A Re-on-Ga substitution in beta-gallium(III) oxide [#12] (charge +3, spin 1/2, on the Ga site with 6 O at a mean 2.00 Å, about Cs symmetry, nucleus: Ga with 4 O at 1.81 to 1.92 Å, 3.42 Å from the atom with the most spin, mean of 2 alike) was studied in r2SCAN on HSE06 geometries, where its ⁶⁹Ga quadrupole coupling constant equals 35.5 MHz and its site spin magnetisation (Voronoi-cell integration) equals 0.008 electrons.

A W-on-Hf substitution in ordered Hf0.5Zr0.5O2 [#7] (polar orthorhombic phase, Hf and Zr in alternate (001) planes, charge 0, spin 1, about C1 symmetry, nucleus: Zr with 7 O at 2.04 to 2.26 Å, 3.44 Å from the atom with the most spin) was studied in HSE06 (remark: hardly checked against measurements for such a metal; the isotropic part lacks core polarization), where its ⁹¹Zr anisotropic hyperfine coupling constant b (A∥ = a + 2b) equals -0.33 MHz.

A Ga atom (bonded to 4 O; 3.76 Å from the defect) at an O vacancy with two H 2.7 and 4.2 Å away (charge +2; as one H on metal and a hydroxyl; the missing O was bonded to 3 Ga; the metals nearest to the vacant site are Ga at 2.0 Å, Ga at 2.1 Å, Ga at 2.4 Å, Ga at 2.8 Å and Ga at 3.4 Å) in a-Ga-Zn-O (cation ratio Ga:Zn = 5:1) was studied in r²SCAN (remark: such values missed their lab check; a learned potential made the glass), where its C_Q(⁷¹Ga) equals -8.7 MHz and its electric-field-gradient (EFG) asymmetry η equals 0.89.

An O atom (bonded to 2 Ga and 1 Zn at 1.83 to 1.99 Å) in a-Ga-Zn-O (cation ratio Ga:Zn = 1:1) (no defects, quench #4) was studied in LAK on r2SCAN geometries (remark: such values missed their lab check; a learned potential made the glass; the sign means little, as η is near 1), where its oxygen-17 quadrupolar coupling C_Q equals -4.49 MHz.

an interstitial O2 molecule in amorphous In-Ga-Zn oxide (In:Ga:Zn = 1:4:1) (adjacent to a void, where the charge 0 state is a triplet O2 molecule with one O bound to In (2.50 Å) and one bound to no metal) was studied in HISS (remark: a learned potential made the glass; not checked against measurements, and a related check on crystals missed; one site in one model), where its effective U parameter (correlation energy) equals 0.10 eV.

Within r2SCAN molecular dynamics, one impact of a neutral 50 eV Ar atom on β-Si3N4(0001) with 6.0 F and 6.0 NH per nm² (incident along the normal, aimed at a point 0.1 Å from the highest Si atom, on a line that passes 0.93 Å from F 1.1 Å above the top and 0.10 Å from Si 0.1 Å below the top, slab at 0 K, depths below the host's highest atom, negative above it) (remark: one trajectory, not a mean) is found to have a change in potential energy ΔU at t = 26.1 fs of 20.28 eV, a change in potential energy ΔU at t = 39.7 fs of 23.71 eV, a change in potential energy ΔU at t = 58.6 fs of 28.89 eV, a change in potential energy ΔU at t = 76.5 fs of 27.54 eV, a change in potential energy ΔU at t = 93.5 fs of 25.58 eV and a change in potential energy ΔU at t = 110.2 fs of 21.59 eV.

Within PBEsol (partly with r2SCAN force constants) + T-matrix and Boltzmann transport, the N interstitial in wurtzite zinc oxide (defect charge +1, spin moment 2 μ_B, concentration 1·10²⁰ cm⁻³, neglecting scattering by free electrons and holes) (remark: the same calculation in r2SCAN missed its lab check on dopants that give free carriers; the defect's scattering is probably a little low; leaves out scattering by the defect's spin or reorientation; from a small supercell, whose images affect the defect strongly) is found to have a κ_L (⊥ c, 300 K) of 34.8 W/(m·K) and a κ_L ∥ c at 300 K of 36.7 W/(m·K).

A free-standing 1.83 nm diameter [110] nanowire of RuAl (ruthenium aluminide) [#221] (periodic Al42Ru42 cell of 84 atoms, current parallel to the wire, at 300 K) was studied in RPBE on rescaled r2SCAN geometries (remark: not checked against measurements; functionals differ widely on its moments; the k-mesh may miscount a channel), where its conductance in the ballistic limit (Fermi energy shifted by -0.2 eV) equals 17.5 G₀, its conductance in the ballistic limit (Fermi energy shifted by -0.1 eV) equals 18.0 G₀, its conductance in the ballistic limit (Fermi energy shifted by +0.1 eV) equals 14.4 G₀ and its conductance in the ballistic limit (Fermi energy shifted by +0.2 eV) equals 14.6 G₀.